Calculated properties

[PBEsol on HSE06 geometries] HfO₂ (space group Pca2₁), Zr_Hf-F_O associate, charge 0, spin 1/2, on the O site with 3 Hf at a mean 2.10 Å, about C1 symmetry, nucleus: Hf with 7 O at 2.05 to 2.20 Å, 3.35 Å from the atom with the most spin (remark: the electron may be partly the host's own): N↑ − N↓ in the atom's Voronoi cell = 0.053 electrons